First-principles data

Crystal & System & Functional & Remark & Result \\
\hline
pristine α-Al$_2$O$_3$(0001) & F atom (bonded to C; one of 4 alike) of intact adsorbed hexafluoroacetylacetone (enol), at a coverage of 0.73/nm² & r2SCAN ΔSCF on r2SCAN+rVV10 geometries & not checked against measurements; at best metastable, as a reacted form is lower; a bond of the surface opens & F 1s core-level shift vs. C-bonded F lying 1.34 Å from its non-hydrogen neighbour in gaseous Hhfac -0.48 eV; initial-state part of the F 1s shift (relative to F bonded to C in gaseous Hhfac, 1.34 Å from its heavy neighbour) 0.34 eV; final-state (screening) part of the F 1s shift (relative to F bonded to C in gaseous Hhfac, 1.34 Å from its heavy neighbour) -0.82 eV \\
atomic Al adsorbed on Al-terminated RuAl(100) & - & optB88-vdW//rev-vdW-DF2 & the same calculation in rev-vdW-DF2 missed its lab check & ΔE$_{form}$ vs. Al(s) 0.68 eV \\
Si$_2$H$_6$ precursor or reactant on a fluorinated monoclinic HfO$_2$($\bar{1}$11) surface with 18.3 fluorine atoms per nm² & adsorbed without dissociation, 0.76/nm² & RPBE-D3//r2SCAN+rVV10 & not checked against measurements; the surface is metastable, as it has a lower form & adsorption energy E$_{ads}$ (negative = exothermic) -0.26 eV \\
amorphous Ga-Zn oxide (Ga:Zn = 1:1) & Zn atom (neighbours O at 1.93, 1.94, 1.95 and 2.05 Å; nearest metal Zn at 2.86 Å; 5.04 Å from the defect) at an O vacancy (charge +1; the missing O was bonded to 2 Ga and 1 Zn; nearest metals Ga at 1.8 Å, Zn at 2.1 Å, Ga at 2.6 Å, Zn at 3.2 Å and Ga at 3.5 Å) & LAK on r2SCAN geometries & not checked against measurements; a learned potential made the glass; the isotropic part lacks core polarization; this form is never the stable one in HSE06 & A$_{iso}$(⁶⁷Zn) 13.2 MHz; principal ⁶⁷Zn hyperfine coupling constant of smallest magnitude 11.6 MHz; principal ⁶⁷Zn hyperfine coupling constant of intermediate magnitude 12.5 MHz; zinc-67 principal hyperfine parameter A of largest magnitude 15.4 MHz \\
TaH$_3$ → TaH$_2$ + H (gas phase) & - & CCSD(T)//ωB97X-D3(BJ) & not checked against measurements; a ground state's spin is unsure & bond dissociation energy D_0 3.20 eV \\
Zn-Mo co-doped wurtzite AlN with 12.5% Zn and 4.17% Mo on the cation sites & single-domain, fully relaxed Al$_{40}$Zn$_6$Mo$_2$N$_{48}$ supercell, one special quasi-random structure & DFT-HSE06 & not checked against measurements & stiffness matrix element C11 361 GPa; stiffness matrix element C12 136 GPa; stiffness matrix element C13 108 GPa; stiffness matrix element C33 320 GPa; stiffness matrix element C44 105 GPa \\
gas-phase reaction HfCpCl3 + Si(NH2)4 → Hf(NH2)Cl3 + Si(NH2)3(cyclo[CHCHCHCHCH]) & second reactant: a molecular model of an amino group; surface modeled: silicon nitride & ωB97M-V//ωB97X-D3(BJ) & not checked against measurements & ΔH$_r$(T = 298 K) 144.9 kJ mol⁻¹; reaction Gibbs energy Δ$_r$G at 100 °C and 1 bar 122.2 kJ mol⁻¹; reaction Gibbs energy Δ$_r$G at 200 °C and 1 bar 116.6 kJ mol⁻¹; reaction Gibbs energy Δ$_r$G at 300 °C and 1 bar 111.0 kJ mol⁻¹; reaction Gibbs energy Δ$_r$G at 400 °C and 1 bar 105.5 kJ mol⁻¹ \\
WCl$_4$⁻ formation through loss of neutral OH in DEA to gaseous WCl$_4$(OH) & - & ωB97M-V//ωB97X-D3(BJ) & not checked against measurements & thermochemical threshold E$_{th}$(0 K) 1.15 eV \\
clean Si-Co-Si trilayer-terminated CoSi$_2$(111) & C atom (bonded to 3 H and N) of intact adsorbed MeNH2, at a coverage of 0.91/nm² & r2SCAN ΔSCF on r2SCAN+rVV10 geometries & not checked against measurements & core-level C 1s binding-energy shift (relative to C bonded to 3 H and N in gaseous MeNH2, after adding the adsorbate-free surface's work function) -0.08 eV; initial-state part of the C 1s shift (relative to C bonded to 3 H and N in gaseous MeNH2, after adding the adsorbate-free surface's work function) 2.31 eV; final-state (screening) part of the C 1s shift (relative to C bonded to 3 H and N in gaseous MeNH2, after adding the adsorbate-free surface's work function) -2.39 eV \\
P substituting for Al at the coincidence interface of Al-terminated θ-CuAl2(001) with TiN(001) & solute on an Al site 1.8 Å from the interface, one per 0.72 nm², 1:4 cell match, 0° rotation, TiN strain 0.3% and 0.3% & DFT-r2SCAN & not checked against measurements; an idealized interface, with no sites tried inside the TiN; the solute relaxes over 1 Å off that site & segregation energy E$_{seg}$ (zero: solute substituting in bulk CuAl$_2$, negative: bound) -0.37 eV \\
NbN/Al$_{0.75}$Y$_{0.25}$N/NbN stack in short circuit ((0001)-oriented wurtzite film, Nb-terminated (111) electrodes) & monodomain film with 8 cation planes and abrupt contacts, minority cation ordered in zigzag chains, mismatch taken up by straining the rocksalt NbN, contact at the tail end of P & r2SCAN+rVV10 & not checked against measurements; the electrode is strained by up to 7.4%; an electrode reconstructed & distance between the film's outermost cation plane and the first electrode plane 2.63 angstrom; corrugation of the electrode plane nearest the film 0.11 angstrom; Bader charge per unit area of the electrode half nearer the interface 3.92 e/nm²; average Bader charge of the film's outermost N atoms -2.11 e; largest outward offset of the film's N from its terminal cation layer 0.64 angstrom \\
defective CaTiO$_3$ in the perovskite structure with 2 H_int and 1 calcium vacancy per 8-formula-unit cell & most favorable arrangement found, cell and ions relaxed, space group P1, referred to pseudo-cubic axes a ≤ b ≤ c & r2SCAN+rVV10 & not checked against measurements & a-axis lattice constant 3.803 angstrom; unit-cell edge length b 3.805 angstrom; unit cell parameter c 3.831 angstrom; V/f.u. 55.43 Å^3; average bond angle at anions shared by neighboring octahedra 152.8 degrees; greatest deviation of any interaxial angle from 90° 0.8 degrees \\